Simulation summary

compound; system; functional; TS distance between the Si and As atoms that become bonded [angstrom]; TS distance between the H and Si atoms that become bonded [angstrom]; R(Si-H) in the transition-state geometry, bond broken [angstrom]; minimum possible magnitude of the imaginary frequency at the saddle point [cm-1]
clean Si(001)-(2×1); "reaction SiH2Cl2(g) → SiHCl2* + H* (dissociative adsorption; SiHCl2 goes to the As atom and H to the Si atom) at the two atoms of one dimer (bare Si and bare As), 2.36 nm² supercell"; r²SCAN+rVV10; 2.83; 1.61; 1.70; 133